{"formula": "Ba2Mg2SiGe", "sg": "Pmc21", "xc": "MACE-MPA-0 (machine-learned potential)", "volume [Å³/atom]": 28.6}
{"formula": "Ir4Sb4SeS3", "sg": "R3", "xc": "DFT-HSE06", "volume [Å³/atom]": 18.7}
{"formula": "DyNi2P2", "sg": "I4/mmm", "xc": "MACE-MPA-0 (machine-learned potential)", "volume [Å³/atom]": 14.1}
{"formula": "LiMgCl2Br", "sg": "P21/m", "xc": "DFT-r2SCAN", "volume [Å³/atom]": 22.5}
{"formula": "Al3B2As5", "sg": "I-4m2", "xc": "DFT-r2SCAN", "volume [Å³/atom]": 19.0}
{"formula": "ZrSSe", "sg": "Pmn21", "xc": "PET-OMat-S+D3(BJ) (machine-learned potential)", "volume [Å³/atom]": 23.5}
{"formula": "Ba2AuP", "sg": "I4/mmm", "xc": "DFT-r2SCAN", "volume [Å³/atom]": 30.5}
{"formula": "AuAsTe", "sg": "Cm", "xc": "PET-OMAD-S (machine-learned potential)", "volume [Å³/atom]": 23.3}
{"formula": "Ta3In", "sg": "Pm-3n", "xc": "optB88-vdW", "volume [Å³/atom]": 18.8}
{"formula": "YBiO2Se", "sg": "Cmcm", "xc": "DFT-PBEsol", "volume [Å³/atom]": 17.6}
{"formula": "Mg4ZnGa", "sg": "P4/mmm", "xc": "DFT-PBEsol", "volume [Å³/atom]": 19.5}
{"formula": "CdNiF4", "sg": "Cmmm", "xc": "DFT-r2SCAN", "volume [Å³/atom]": 13.1}